First-principles data

AlLiPI in #160, (11-20) surface, slab thickness = 6.3 Å by DFT (r2SCAN) (remark: doubtful: it includes the strain energy of another functional's geometry) -> surface energy -0.30 J/m2
NbTaAsP in #44, neutral Ta monovacancy (V_Ta), 36-atom supercell by PW91 -> density of states within about 0.4 eV of the Fermi level 0.419 states/eV per atom